Task: estimate the DFT (PBEsol) result for the Ir_Ti defect in TiSi2 [Fddd] (with a the shortest axis and c the longest) (remark: not checked against measurements).
Answer: formation energy relative to that of Ir's most stable site (extreme Ti-rich limit, where a native defect costs no energy) 0.59 eV, formation energy relative to that of Ir's most stable site (extreme Si-rich limit, where a native defect costs no energy) 0.00 eV and formation energy relative to that of Ir's most stable site (chemical potentials midway between their two extremes) 0.00 eV

Task: estimate the RPBE result for Ir substituting for Sc in an off-center position in Al3Sc [Pm-3m] (remark: not checked against measurements).
Answer: formation energy relative to that of Ir's most stable site (extreme Al-rich limit, where a native defect costs no energy) 0.13 eV, formation energy relative to that of Ir's most stable site (extreme Sc-rich limit, where a native defect costs no energy) 3.10 eV and formation energy relative to that of Ir's most stable site (chemical potentials midway between their two extremes) 1.61 eV

Q: What does RPBE give for Ir on Ru's site in RuAl [Pm-3m] (remark: not checked against measurements)?
A: The formation energy relative to that of Ir's most stable site (extreme Ru-rich limit, where a native defect costs no energy) is 0.00 eV, the formation energy relative to that of Ir's most stable site (extreme Al-rich limit, where a native defect costs no energy) is 0.00 eV and the formation energy relative to that of Ir's most stable site (chemical potentials midway between their two extremes) is 0.00 eV.

Task: estimate the DFT (r2SCAN) result for the Ir_Si defect in MoSi2 [I4/mmm] (remark: not checked against measurements).
Answer: formation energy relative to that of Ir's most stable site (extreme Mo-rich limit, where a native defect costs no energy) 0.00 eV, formation energy relative to that of Ir's most stable site (extreme Si-rich limit, where a native defect costs no energy) 7.18 eV and formation energy relative to that of Ir's most stable site (chemical potentials midway between their two extremes) 2.75 eV